With HSE06//r2SCAN+rVV10, we obtain for the removal of one surface atom as H2O(g) on HBr/Y<sub>2</sub>O<sub>3</sub>(111) (bixbyite phase, coverage 9.3 nm⁻², clean starting surface) (1.94 nm² cell) (remark: not checked against measurements; a rebuilt layer, which a real surface needn't reach; an upper bound) a removal energy at the easiest site found, with any ligands taken from the surface of 0.54 eV.